DFT results

[PET-OMAD-S (machine-learned potential)] ordered CdS0.25Se0.25Te0.5 (No. 156): bulk modulus = 46 GPa
[DFT (PBEsol)] CdBeSi2As4 (No. 82): bulk modulus = 74 GPa
[DFT (LDA)] ordered Sn0.5Ge0.25Si0.25 (No. 25): bulk modulus = 60 GPa
[DFT (PBEsol)] AlGa4BAs6 (No. 156): bulk modulus = 75 GPa